Simulation summary

Rb3As5O9 [P31m] was studied in r²SCAN + SOC, where its r2SCAN band gap with spin-orbit coupling equals 3.57 eV.

Within r²SCAN, TiNiRh₄Zn₂ [P4/mmm] is found to have a 11 component of the elastic stiffness tensor in Voigt notation of 350 GPa, a 12 component of the elastic stiffness tensor in Voigt notation of 118 GPa, a 13 component of the elastic stiffness tensor in Voigt notation of 169 GPa, a 33 component of the elastic stiffness tensor in Voigt notation of 295 GPa, a 44 component of the elastic stiffness tensor in Voigt notation of 115 GPa and a 66 component of the elastic stiffness tensor in Voigt notation of 60.9 GPa.

LaRuSn [C2/m] was studied in r²SCAN, where its cell volume per atom equals 24.1 Å3/atom.

Within r²SCAN, Ag₆Zn₅Ga [Cmmm] is found to have an optical absorption per unit volume of a small spherical particle in water between 400 and 700 nm of 16 μm²/μm³ and an optical absorption per unit volume of a small spherical particle in water between 700 and 1350 nm of 2.3 μm²/μm³.

ordered ZnTe₀.₅Se₀.₅ [P4̄m2] was studied in r²SCAN+rVV10, where its zz component of the Se electric-field-gradient tensor in its principal axis system equals -4.55 ×10²¹ V/m² and its asymmetry parameter η of the Se EFG tensor equals 0.00.

Within r²SCAN, MgHf₂Zr₆ [P6̄m2] is found to have an occupation n_5d per Hf atom of 3.0, a band center ε_5d − EF of occupied Hf states of -1.69 eV, an occupation n_4d per Zr atom of 3.1 and a band center ε_4d − EF of occupied Zr states of -1.50 eV.

Within r²SCAN, Zr2Ag3Al2 [Cmmm] is found to have an unscreened free-carrier plasma energy ħω_p of 3.64 eV, a minimum Drude plasma frequency over polarization directions of 2.52 eV, a lowest plasmon energy of 12.45 eV, a plasmonic quality factor −ε1/ε2 at 633 nm of 0.16, an opaque-surface solar absorptance α_sol of 40 % and a fraction of daylight transmitted by a 10-nm-thick film of 22 %.

RbHf₂(PO₄)₃ [R3̄c] was studied in r²SCAN, where its zz component of the Rb electric-field-gradient tensor in its principal axis system equals -6.72 ×10²¹ V/m², its asymmetry parameter η of the Rb EFG tensor equals 0.00, its modulus of the rubidium nuclear quadrupole coupling e²Qq/h equals 21.7 MHz, its highest NQR transition frequency for Rb equals 10.8 MHz, its zz component of the Hf electric-field-gradient tensor in its principal axis system equals -5.69 ×10²¹ V/m² and its asymmetry parameter η of the Hf EFG tensor equals 0.00.

La₅AsSe₄ [I4/mmm] was studied in r²SCAN+rVV10, where its L* equals 50, its CIELAB red-green coordinate a* equals -5, its b* equals -1 and its C* equals 5.

Y₆ZnIn₂ [P6̄2m] was studied in r²SCAN, where its occupation n_4d per Y atom equals 2.0, its band center ε_4d − EF of occupied Y states equals -1.24 eV, its occupation n_3d per Zn atom equals 9.9, its band center ε_3d − EF of occupied Zn states equals -7.14 eV, its occupation n_5s per In atom equals 1.2 and its band center ε_5s − EF of occupied In states equals -5.52 eV.

Within r²SCAN, Ni₁₄CuGa [Amm2] is found to have an ωp of 4.88 eV, an RMS Fermi velocity of 3.02 ×10⁵ m/s, a figure of merit ρ0λ of 8.42 ×10⁻¹⁶ Ω m², an ωp,min of 4.59 eV, a ħω_p (max) of 5.08 eV and a ρλ along the most favorable axis of 7.00 ×10⁻¹⁶ Ω m².

Ca₃Al [Cmcm] was studied in r²SCAN, where its cell volume per atom equals 34.9 Å3/atom.

Within r²SCAN, NiIr₄ZnGa₂ [P4/mmm] is found to have a relative change in magnetic moment per unit volumetric strain, (dM/M)/(dV/V) of 0.78 and a K of 253 GPa.

Within r²SCAN, Mg6Pt5Zn [P2/m] is found to have an optical absorption per unit volume of a small spherical particle in water between 400 and 700 nm of 19 μm²/μm³ and an optical absorption per unit volume of a small spherical particle in water between 700 and 1350 nm of 3.8 μm²/μm³.

MgFeF₆ [P1̄] was studied in HSE06, where its theoretical band gap Eg equals 2.24 eV.

Within r²SCAN+rVV10, RbTl2CuCl5 [I4/mcm] is found to have a density of states at the Fermi level with spin-orbit coupling of 0.41 per eV per atom.